Computed values

α-alumina, (Mg$_{\mathrm{Al}}$–Y$_{\mathrm{Al}}$) defect complex, charge 0, spin 1/2, about C1 symmetry, nucleus: O with 4 Al at 1.86 to 1.99 Å, 2.55 Å from the atom with the most spin / DFT-HSE06 / ¹⁷O HFC principal value A$_{ii}$ (lowest in magnitude): 1.92 MHz / intermediate-magnitude principal value of the ¹⁷O hyperfine tensor: 1.97 MHz / ¹⁷O principal hyperfine coupling constant (largest in magnitude): -23.4 MHz / core contribution to the ¹⁷O Fermi contact term: 6.82 MHz
gaseous Mo(CO)4(py), name: tetracarbonyl(pyridine)molybdenum / r2SCAN-D4//ωB97X-D3(BJ) (remark: not checked against measurements) / first vertical ionization energy: 7.44 eV / adiabatic ionisation energy: 7.27 eV / EA_v: 1.27 eV / adiabatic electron affinity: 1.46 eV / vertical electron detachment energy of the anion: 1.57 eV
interface-adjacent O vacancy for o-HfO$_{2}$(100) on a-Al$_{2}$O$_{3}$, z = 0.1 Å into a-Al$_{2}$O$_{3}$ (z = 0 at interface 2), bonding neighbors: 2 Al, 2 Hf / DFT-HSE06 (remark: one site in one model; the glass itself may hold the carrier; this method missed its lab check; includes rebonding) / vertical charge transition level (-2 → -1, at the charge--2 geometry) above the valence band edge of orthorhombic HfO$_{2}$: 3.72 eV / lattice relaxation energy following the vertical -2 → -1 transition: 1.75 eV / ΔQ (-1/-2): 8.8 amu^½ Å
a-SiO$_{2}$ with 1.4 free OH/nm², one impact of a neutral 50 eV Ar atom, incident along the normal, aimed at a point 0.1 Å from the highest Si atom, on a line that passes 1.28 Å from O at the top and 1.96 Å from H 0.1 Å above the top, slab at 0 K / r2SCAN molecular dynamics (remark: the slab is thin for this impact; one trajectory, not a mean; a learned potential made the glass) / largest depth attained by Ar along the inward normal from the uppermost host atom (negative above it): -0.09 Å
monoclinic gallium oxide, (Fe$_{\mathrm{Ga}}$–Ge$_{\mathrm{Ga}}$) defect complex, charge 0, spin 2, on the Ga site with 4 O at a mean 1.84 Å and the Ga site with 6 O at a mean 2.00 Å, about C1 symmetry, nucleus: O with 2 Ga at 1.81 Å and 1 Fe at 2.00 Å, 2.0 Å from the atom with the most spin / PBEsol on HSE06 geometries / a$_{iso}$(¹⁷O): -15.5 MHz / axial component of the ¹⁷O hyperfine tensor, (A∥ − A$_{iso}$)/2: -1.21 MHz / ¹⁷O quadrupole coupling constant: 5.68 MHz / N↑ − N↓ in the atom's Voronoi cell: 0.092 electrons
O dangling bond (backed by one Ge) with added H near the interface of GeO2 on Ge(001), 5.0 Å into the a-GeO$_{2}$ from interface 2 / HISS (remark: one site in one model; a lower structure may be missing; not checked against measurements) / passivation energy relative to H$_{2}$ molecules (negative if exothermic) with the Fermi level at Ge midgap: -2.94 eV
RhCl3 adsorbed on Si-terminated MnP-type RhSi(011) (axes b < a < c) precovered with 7.6 Cl per nm², 1.58 nm² surface supercell / rev-vdW-DF2 (remark: this method missed its lab check on clean surfaces; the layer rearranges into a higher form than its reference, and a lower one may exist; an adsorbed state may be short-lived; it may split as it lands) / adsorption energy relative to that on the clean surface (positive = destabilized): 2.08 eV
H-terminated Ge(111) (one H per surface Ge atom), etch step (*Ge)3GeH + Br(g) → (*Ge)3Ge• + HBr(g) (Br• taking H), A$_{cell}$ = 1.25 nm² / HSE06-D3(BJ)//r2SCAN+rVV10 (remark: not checked against measurements) / desorption energy of the gas-phase product: 0.31 eV
cubic cadmium telluride, (As$_{\mathrm{Te}}$–As$_{\mathrm{Te}}$) defect complex, charge +2, atom: As with 1 As at 2.45 Å, 2 Cd at 2.63 to 2.86 Å and 1 Te at 2.71 Å, part of the defect / DFT-r2SCAN / ground-state Bader charge of As: -0.26 e
AlTi$_{2}$C (space group P6$_{3}$/mmc, no. 194), F$_{\mathrm{i}}$, HF/H$_{2}$ atmosphere at 1 bar per gas, in the absence of compound formation / DFT-r2SCAN (remark: not checked against measurements) / base-10 logarithm of the solid solubility of fluorine at 800 °C in atoms per matrix atom: -2.4
clean Rh(111) surface, band of the rock of CH3 bonded to Al (mixed with the Al-C stretch of CH3 bonded to Al; 2 modes per cell) at the reacting site after the step AlMe3 → AlMe2* + Me*, 1.0 nm² per periodic cell / rev-vdW-DF2 (remark: such values missed their lab check in r2SCAN+rVV10; the product may have lower forms) / harmonic vibrational frequency (intensity-weighted average): 640 cm-1
monoclinic-phase (P21/c) ZrO$_{2}$ (001) capacitor with shorted O-terminated IrO$_{2}$(100) top and bottom electrodes, 8 cation planes thick, clamped to the polar phase's lattice, twofold axis a along the polar phase's long axis, rutile IrO2 strained to fit the film, single domain / LDA on r2SCAN+rVV10 geometries (remark: not checked against measurements; an electrode reconstructed) / magnitude of the film's internal electric field along the surface normal: 0.0 MV/cm
TiN/o-Hf$_{0.5}$Zr$_{0.5}$O$_{2}$/TiN stack in short circuit ((001)-oriented Pca2_1 film, Ti-terminated (111) electrodes), 8 cation planes thick, ordered alloy, rock-salt TiN strained to fit the film, abrupt single-domain model, polarization counted from cubic fluorite, with Hf in place of all the outermost cations at its top interface, at the top electrode / LDA on r2SCAN+rVV10 geometries (remark: the same calculation in r2SCAN+rVV10 missed its lab check; includes any change in the interface's bonding) / change in electron barrier height on polarisation reversal (pointing away from the electrode minus towards it): -0.18 eV
a 2-atom Nb cluster on monolayer WSe2, lowest form found, unreacted with the surface / r2SCAN+rVV10 (remark: this method missed its lab check; the intact adatom is only metastable) / per-atom dissociation energy of the supported cluster into isolated adatoms: 0.99 eV / energy required to detach a single atom from the cluster onto the bare surface as an isolated adatom: 1.98 eV
clean C54 TiSi$_{2}$(001) surface, Cl atom (bonded to Ti of the surface; Cl-surface Ti 2.31 Å; one of 2 alike) of reacted GeCl4 (split into Ge (on Si) and 4 × Cl (on Ti)), at a coverage of 0.64/nm² / PBEsol ΔSCF on r2SCAN+rVV10 geometries (remark: its lab check passed, but had no case like this; the thin slab distorts; the surface is metastable, as it has a lower form; other products may be lower) / BE(Cl 2p3/2) relative to the Fermi edge with single-line experimental calibration: 198.36 eV
dissociation step *CCHCHCHC → *CHCHC + *CHC on the (100) facet of Ir / rev-vdW-DF2 / TS bond distance of the cleaving C–C bond: 2.04 Å / magnitude of the imaginary vibrational wavenumber at the saddle point, slab kept rigid: 508 cm-1 / Bader charge on the adsorbate in the transition state (net): -0.76 e / change in forward activation energy on including zero-point energy: -0.10 eV
rutile (titanium dioxide), Pd$_{\mathrm{Ti}}$, charge -1, spin 1/2, about D2h symmetry, nucleus: Ti with 6 O at 1.87 to 2.00 Å, 3.58 Å from the atom with the most spin, mean of 4 alike / PBEsol on HSE06 geometries (remark: not checked against measurements) / ⁴⁷Ti quadrupolar coupling constant: -25.7 MHz
InGaZnO$_{4}$ in the amorphous state, one Kr atom, at one cell's bottleneck, in a ring of 3 Ga, 2 In, 1 Zn and 6 O atoms, centred 0.95 Å from the nearest atom of the undisturbed glass, closest contact Kr to Zn 2.45 Å / r2SCAN on r2SCAN+rVV10 geometries (remark: not checked against measurements; a learned potential made the glass; bonds of the glass change; one of the path's saddles is unconfirmed, so the barrier may be too low; a lower path may be missing) / bottleneck energy of the easiest permeation path through the glass, relative to the permeant in vacuum: 4.65 eV
iridium oxide (IrO$_{2}$) (space group P4$_{2}$/mnm, no. 136), Ar at a vacancy trap on the O sublattice, argon with 3 Ir and 6 O in its coordination shell / DFT-r2SCAN (remark: rough, from a coarse k-mesh) / Ω$_{rel}$: 11.7 Å3
amorphous SiOCN with 11% H (modelled as Si40O40N18C10H14), one triplet O2 molecule, at one cell's bottleneck, in a ring of 12 Si, 5 C, 4 N and 3 O atoms, centred 1.34 Å from the nearest atom of the undisturbed glass, closest contact O to H 2.14 Å / transition-state theory on r2SCAN+rVV10 (remark: not checked against measurements; the glass is a bond-switching model; the search can miss sites where the gas takes an electron or reacts; the barrier is only a lower bound for its path; uncertain by an order of magnitude or more; a real film may be far more permeable) / cell-specific log10 permeability (mol/(m s Pa), dilute gas, T = 25 °C): -23.5 / cell-specific log10 permeability (mol/(m s Pa), dilute gas, T = 200 °C): -20.3 / cell-specific log10 permeability (mol/(m s Pa), dilute gas, T = 400 °C): -18.6
Ni5 adsorbed on clean wurtzite ZnO(10$\bar{1}$0), lowest-energy structure found, unreacted with the surface / rev-vdW-DF2 (remark: the same calculation in r2SCAN+rVV10 missed its lab check; the program warned about an electronic state) / per-atom atomisation energy of the adsorbed cluster into gas-phase atoms, leaving the clean slab: 3.46 eV
Mo(110)/m-HfO$_{2}$(010)/Mo(110) MIM structure with 5.6 added oxygen atoms per nm², O atom (bonded to 1 Ti at 1.92 Å, 1 Mo at 2.01 Å and 1 Hf at 2.05 Å; bonded to the added Ti; 1.9 Å into the monoclinic HfO2(010) from the electrode's outer plane) at Ti on Hf's site (3.2 Å into the monoclinic HfO2(010) from the electrode's outer plane) in a stack / PBEsol ΔSCF on r2SCAN geometries (remark: atoms' shifts narrowly missed their lab check; one small model of the interface; the shift's zero is unsure by a few tenths of an eV) / O 1s core-level shift relative to the mean binding energy 3 to 5.5 Å from the metal in defect-free monoclinic HfO$_{2}$(010): -0.91 eV / initial-state part of the O 1s XPS chemical shift, measured from the mean line position 3–5.5 Å away from the metal in (010)-oriented monoclinic HfO$_{2}$ with the defect absent: -0.31 eV / screening part of the O 1s XPS chemical shift, measured from the mean line position 3–5.5 Å away from the metal in (010)-oriented monoclinic HfO$_{2}$ with the defect absent: -0.60 eV
Ge dangling bond (backed by two Ge and one Si) with B in place of the Ge near the interface of SiO2 on relaxed Si0.25Ge0.75(001), distance from interface 2 into the Si$_{0.25}$Ge$_{0.75}$: 0.5 Å / DFT-r2SCAN (remark: one site in one model; the same calculation in HSE06 missed its lab check) / (0/-1) charge transition level above the VBM of Si$_{0.25}$Ge$_{0.75}$: 0.18 eV
the aqueous oxidation of the Si-H bond of Si(SiH3)2(OH)-H (a cluster model of silicon) by peracetic acid with HF, 3 further explicit waters, etchant at 1 mol/L, its parts already together, an alternative to the lowest path found, one-step oxidation / ωB97M-V/SMD//B3LYP-D4 (remark: this method missed its lab check; probably too high, as this functional overestimates saddles with a long O-O bond) / Δ‡G at 25 °C (greatest increase from the reactants or any preceding local minimum): 134.5 kJ mol⁻¹
single-layer MoS$_{2}$, one impact of a neutral 25 eV Ne atom, 0 K slab, normal-incidence trajectory whose line lies 1.44 Å and 1.89 Å from two S atoms at the top / RPBE molecular dynamics (remark: not checked against measurements; one trajectory, not a mean) / substrate broken-bond count (final state): 0.00
2H-MoS$_{2}$ (space group P63/mmc) with Br replacing 1.56% of the S atoms (5.8×10²⁰ cm⁻³), bulk layered material, dopants in the neutral charge state, periodically repeated, pristine-host r2SCAN+rVV10 cell, Cs (m) point symmetry at the dopant site, without SOC / TASK on r2SCAN+rVV10 geometries (remark: not checked against measurements; another form is close in energy, and other methods may prefer it) / calculated mean energy of the in-gap dopant band (majority spin, VBM = 0): 0.84 eV / calculated lower edge of the spin-up (majority) impurity band in the bandgap relative to E$_{V}$: 0.78 eV / calculated in-gap IB maximum, E$_{max}$ − E$_{v}$ (majority spin): 0.89 eV / proportion of majority-spin in-gap impurity band states occupied by electrons: 99 % / Br contribution to the majority-spin impurity band in the band gap: 10 % / contribution from the neighbours of Br to the impurity band in the band gap (majority spin): 61 %
bimolecular gas-phase addition step H$_{2}$S + MoO$_{2}$Cl$_{2}$ → MoO(OH)(SH)Cl$_{2}$ / ωB97X-D3(BJ) / change in entropy from reactants to products at 298 K and 1 bar: -149.2 J/(mol K) / zero-point energy correction to the reaction enthalpy: 14.6 kJ mol⁻¹
niobium diboride (NbB$_{2}$) (space group P6/mmm, no. 191), Al diffusion via vacancies, on the Nb sublattice, in a pair with one Nb vacancy / HSE06 on r2SCAN geometries (remark: not checked against measurements; a hybrid on so coarse a k-mesh is unreliable in a metal; activation energies built on it missed their lab check) / E$_{m}$ in the (001) plane: 5.21 eV
additional lithium atom in the amorphous HfSiO$_{4}$ matrix, q = +1, E$_{F}$ = E$_{g}$/2 above the VBM, average of the lowest-energy sites of all cells / DFT-r2SCAN (remark: not checked against measurements; a learned potential made the glass; the glass settled further in some cells) / solution energy relative to bulk Li: -2.78 eV / solution energy relative to an isolated Li atom: -4.36 eV
additional rhenium atom in the amorphous Ni$_{60}$Nb$_{40}$ matrix, relaxed from the largest voids, site-averaged / DFT-r2SCAN (remark: a learned potential made the glass) / atoms-in-molecules (AIM) charge on Re at the saddle of the easiest diffusion jump: -0.52 e / Re Bader volume in the transition state for the lowest-barrier migration hop: 18.3 Å3 / magnetic moment on Re at the transition state for the lowest-energy-barrier hop: 0 μB / nearest-neighbour distance of Re at the saddle point of the lowest-barrier hop: 2.39 Å
bond-breaking step HCOOH* → COOH* + hydrogen adatom on molybdenum (321) with a preadsorbed N(CH$_{3}$)$_{2}$ density of 3.6 nm⁻², slab cell with a surface area of 1.11 nm² / harmonic transition-state theory on RPBE//rev-vdW-DF2 (remark: any barrier to entering the layer is left out) / common logarithm of the reaction probability per surface collision from the gas phase at 300 °C, layer blocking not included: -4.1
amorphous ternary oxide containing gallium and zinc in a mole ratio of 5 to 1, O atom (neighbours Ga at 1.85 Å (which has 4 O), Ga at 1.87 Å (4 O), Zn at 2.00 Å (4 O); 2.5 Å from the defect) at an O vacancy holding one H (charge +1; as H on metal; the missing O was bonded to 2 Ga and 1 Zn; nearest metals Ga at 1.7 Å, Zn at 2.0 Å, Ga at 2.5 Å, Ga at 2.8 Å and Ga at 3.2 Å) / HSE06 on r2SCAN geometries (remark: such values missed their lab check; a learned potential made the glass) / ¹⁷O quadrupolar coupling constant C_Q: 5.75 MHz / quadrupolar asymmetry parameter η$_{Q}$: 0.45